In3GaN4 in Pmn21 by the study of doping limits (r2SCAN, against HSE06's band edges) → n-type doping limit below the CBM -2.36 eV, E_pin(p-type) − E_VBM 0.13 eV
monoclinic BiAsSe3 in P21/c, No. 14 by the study of doping limits (r2SCAN+rVV10, against HSE06's band edges) → n-type doping limit below the CBM 0.27 eV
cubic AlN in Pm-3n, No. 223 by the study of doping limits (r2SCAN, against HSE06's band edges) → n-type doping limit below the CBM -1.67 eV
trigonal Sb4SiTe7 in P-3m1, No. 164 by the study of doping limits (r2SCAN+rVV10, against HSE06's band edges) → n-type doping limit below the CBM 0.93 eV, E_pin(p-type) − E_VBM 0.58 eV
orthorhombic K2Sn2O3 in Pmmn, No. 59 by the study of doping limits (r2SCAN+rVV10, against HSE06's band edges) → n-type doping limit below the CBM 0.08 eV, E_pin(p-type) − E_VBM -0.92 eV
tetragonal ordered Mg0.2Hg0.8S in I-4m2, No. 119 by the study of doping limits (r2SCAN+rVV10, against HSE06's band edges) → n-type doping limit below the CBM -0.61 eV, E_pin(p-type) − E_VBM 0.14 eV, larger of the n-type and p-type doping limits 0.14 eV
YAl3C3 in Pnma by the study of doping limits (r2SCAN+rVV10, against HSE06's band edges) → n-type doping limit below the CBM -1.42 eV
tetragonal Ba3Cu2Sc2O5Te2 in I4/mmm, No. 139 by the study of doping limits (r2SCAN, against HSE06's band edges) → n-type doping limit below the CBM 1.90 eV
orthorhombic B3As2P in Imm2, No. 44 by the study of doping limits (r2SCAN, against HSE06's band edges) → n-type doping limit below the CBM -0.29 eV, E_pin(p-type) − E_VBM -0.98 eV
monoclinic TiSi11N16 in Pm, No. 6 by the study of doping limits (r2SCAN, against HSE06's band edges) → n-type doping limit below the CBM -0.11 eV
orthorhombic Cs3Na2SnP3 in Cmce, No. 64 by the study of doping limits (r2SCAN+rVV10, against HSE06's band edges) → n-type doping limit below the CBM -0.03 eV, E_pin(p-type) − E_VBM 0.05 eV
LiNbO3-type ZnSnO3 in R3c by the study of doping limits (r2SCAN, against HSE06's band edges) → n-type doping limit below the CBM -0.83 eV, E_pin(p-type) − E_VBM 1.84 eV
monoclinic ordered CuInTe0.5S1.5 in C2, No. 5 by the study of doping limits (r2SCAN, against HSE06's band edges) → n-type doping limit below the CBM -0.15 eV, E_pin(p-type) − E_VBM -0.12 eV, larger of the n-type and p-type doping limits -0.12 eV
InGa6Se10 in R32 by the study of doping limits (r2SCAN+rVV10, against HSE06's band edges) → n-type doping limit below the CBM 0.49 eV
monoclinic ordered BSe0.5S0.5 in P2/m, No. 10 by the study of doping limits (r2SCAN+rVV10, against HSE06's band edges) → n-type doping limit below the CBM 0.39 eV, E_pin(p-type) − E_VBM -0.94 eV
trigonal InGeO3 in P-31m, No. 162 by the study of doping limits (r2SCAN, against HSE06's band edges) → n-type doping limit below the CBM -0.87 eV, E_pin(p-type) − E_VBM 1.48 eV